First-principles data

Crystal  Case  Functional  Remark  Result
A-type La2O3  Ti incorporated on the La sublattice  DD-RSH-CAM  this method missed its lab check on levels  zero phonon line (hole capture at charge 0) 4.57 eV; relaxation energy (hole capture at charge 0) 1.64 eV; mean phonon energy (hole capture at charge 0) 69 meV; lower bound on the Huang Rhys factor (hole capture at charge 0) 23.5; classical barrier to nonradiative capture (hole capture at charge 0) 1.32 eV; emission peak if radiative (hole capture at charge 0) 2.94 eV
gas-phase dissociative electron attachment e⁻ + AlH2(SiMe3) → AlH2 + SiMe3⁻  -  CCSD(T)//ωB97X-D3(BJ)  not checked against measurements  thermochemical threshold energy at 0 K 2.04 eV
a single Ta adatom on Pt(111)  -  PBEsol  the same calculation in r2SCAN+rVV10 missed its lab check on barriers  hopping diffusion barrier in the easiest direction 0.258 eV
O–Cl pair (neutral atoms, isolated)  different orbitals for different spins, lowest state found  scalar-relativistic r²SCAN  -  net number of unpaired spins (1.4 Å apart) 1
a-InGaZnO4 at a low density of 4.75 g/cm³  O atom (bonded to 2 In, 1 Ga and 1 Zn; 2.51 Å from the defect) at interstitial H (charge -1; as H on metal; nearest metals In at 1.9 Å, In at 2.1 Å, In at 2.8 Å, In at 2.8 Å and Zn at 2.9 Å)  HSE06 on r²SCAN geometries  such values missed their lab check; a learned potential made the glass; the structure isn't a minimum in HSE06; usually not the lowest form at this charge  quadrupole coupling C_Q of ¹⁷O 3.06 MHz
2H-AlN  Ca incorporated on the Al sublattice, M_tot = 1 μ_B at q = 0, M_tot = 0 μ_B at q = -1  r2SCAN  such values missed their lab check  relaxation energy (charge 0, from the geometry of charge -1) 0.40 eV; Huang Rhys factor (charge 0, from the geometry of charge -1) 6.9; effective phonon energy (charge 0, along the 0/-1 configuration coordinate) 38 meV; relaxation energy (charge -1, from the geometry of charge 0) 0.66 eV; Huang Rhys factor (charge -1, from the geometry of charge 0) 11; effective phonon energy (charge -1, along the 0/-1 configuration coordinate) 47 meV
bare W(110) slab  tricarbonyl(trimethylenemethane)ruthenium adsorbed on a full inhibitor layer of aniline (bound by aniline → C6H6N* + ½ H2; 2.0 per nm²), A = 1.48 nm² per cell  transition-state theory on optB88-vdW//r²SCAN+rVV10  not checked against measurements; the adsorbed molecule has taken so much charge that it has all but reacted; with estimated vibrations  Arrhenius activation energy of molecular desorption (250 °C) 4.54 eV; log10 of the rate constant of molecular desorption in s⁻¹ (150 °C) -33.8; log10 of the rate constant of molecular desorption in s⁻¹ (250 °C) -23.4; log10 of the rate constant of molecular desorption in s⁻¹ (350 °C) -16.4
gaseous GeCl2(OH)  name: dichloro(hydroxo)germanium  ωB97M-V//ωB97X-D3(BJ)  -  Cl 3p share of the orbital emptied by vertical ionization 32 %; Ge 4s share of the orbital emptied by vertical ionization 26 %; Ge 4p share of the orbital emptied by vertical ionization 24 %; O 2p share of the orbital emptied by vertical ionization 13 %; share of the orbital emptied by vertical ionization that lies outside the free atoms' occupied shells 5 %; root-mean-square radius of the orbital emptied by vertical ionization 1.9 Å